Calculated properties

## titanium tin carbide Ti3SnC (Cmcm), neutral Sn_C defect, 30-atom host supercell
PBEsol results
remark: doubtful: the average over energy may be far from the value at the Fermi level itself, and can even change the other way
mean density of states in a window of roughly ±0.4 eV centred on E_F: 0.686 states/eV per atom

## Mg-Al-Sn compound Mg4AlSn (P4/mmm), Hg_Al defect, on 1 of 4 sublattice sites
OFR2 results
mean density of states in a window of roughly ±0.4 eV centred on E_F: 0.327 states/eV per atom